| Formula | System | Theory | Remark | Thermodynamic energy threshold E_thr at 0 K [eV] |
|---|---|---|---|---|
| dissociative (e,2e) ionization of gas-phase TiCl4(CO) to CO⁺ and neutral TiCl4 | - | CCSD(T)//ωB97X-D3(BJ) | not checked against measurements; some of this molecule's thresholds have a large triples correction | 13.99 |
| the gas-phase dissociative electron attachment e⁻ + PMe2(OiPr) → PMe(OiPr) + CH3⁻ | - | ωB97M-V//ωB97X-D3(BJ) | not checked against measurements | 3.00 |
| gas-phase dissociative electron attachment e⁻ + LaH(NMe2)2 → LaH(NMe2) + NMe2⁻ | - | CCSD(T)//ωB97X-D3(BJ) | not checked against measurements | 3.10 |
| gas-phase dissociative ionization e⁻ + Ru(acac)2(cod) → Ru(acac)2⁺ + cod + 2 e⁻ | acac: acetylacetonato, cod: 1,5-cyclooctadiene | PBE0-D3(BJ)//ωB97X-D3(BJ) | not checked against measurements; an electronic state is unsure | 8.43 |
| gas-phase dissociative ionization e⁻ + Sc(OH)(OiPr)2 → Sc(OiPr)2 + OH⁺ + 2 e⁻ | - | ωB97M-V//ωB97X-D3(BJ) | not checked against measurements | 18.37 |
| gas-phase dissociative ionization e⁻ + NbF4(NHtBu) → NbF3(NHtBu) + F⁺ + 2 e⁻ | - | r²SCAN-D4//ωB97X-D3(BJ) | not checked against measurements | 22.96 |